Simulation summary

Crystal, Symmetry, Case, Functional, Result
strontium cobalt oxide SrCo4O8, C2/m, -, r2SCAN+U, density 4.68 g/cm^3; ΔE vs. competing phases 29 meV/atom
strontium neptunium oxide Sr3NpO6, R-3, -, r²SCAN, shear modulus 34 GPa; Young's modulus (Y) 92 GPa
ternary skutterudite Ge3Ir2S3, R-3, -, r2SCAN+rVV10, net spin moment 0.00 μ_B/atom
Co2TaAl intermetallic, Fm-3m, -, r²SCAN, calculated bandgap energy 0.00 eV
Hf3SnO8, P2, (11-1) surface, r²SCAN, specific surface energy 1.53 J/m²
InAsS3, Cmc21, -, rev-vdW-DF2, E_form -0.37 eV/atom
chalcopyrite lithium gallium ditelluride, I-42d, -, r²SCAN, clamped-ion permittivity ε_∞ computed with the r2SCAN functional 6.63
WC-type ZrSe, P-6m2, -, r²SCAN, compression modulus 126 GPa
Ti2ZnAl intermetallic, P4/mmm, -, r²SCAN, E_form -0.36 eV/atom
strontium cobalt arsenide SrCo4As12, Im-3, -, revTPSS, net spin moment 0.00 μ_B/atom
iridium boride Ir2B3, P63/mmc, -, r²SCAN, compression modulus 301 GPa
CdHgSeS, Cc, -, r2SCAN+rVV10, calculated bandgap energy 0.37 eV
LaHfCo6B4, Pmmm, -, r²SCAN, density 9.18 g/cm^3; ΔE vs. competing phases 85 meV/atom; E_coh 5.65 eV/atom; DOS at the Fermi level 0.21 per eV per atom
Sr2NiWO6, I4/m, -, r2SCANh, net spin moment 0.00 μ_B/atom
calcium iron oxide Ca2Fe7O11, C2/m, -, r2SCAN+U, E_form -1.96 eV/atom
Y3MoO6, R-3, -, r2SCAN+U, largest atomic magnetic moment 1.82 μ_B; J_s 0.00 T; ferromagnetic stabilization energy relative to the lowest competing magnetic order -1 meV per magnetic atom